DFT results

alpha-cristobalite SiO₂ (101) surface carrying 4.9 × 10¹⁴ single silanols/cm², band of the bend of CH bonded to two C and Ru (the 2nd highest in wavenumber of 5 such; one mode per cell) at the reacting site before the step O-Ru(C5H5)* + H2O + H2O → O-Ru(OH)* + CpH + H2O (earlier: RuCp2 binds at O-H and loses Cp as CpH), slab model with a cell area of 1.6 nm²
functional: PBEsol
remark: such values missed their lab check in r2SCAN+rVV10
harmonic vibrational frequency: 1212 cm⁻¹